DFT results

MEAM (force field) run on L12 CrNi3 (#221), -1% uniaxial strain along [001] (remark: without LO-TO splitting) finished: top zone-centre optical mode = 280 1/cm
HSE06 run on PdNiAuIn (Pmmm), -2% biaxial strain in the (001) plane finished: theoretical E_gap = 0.0 eV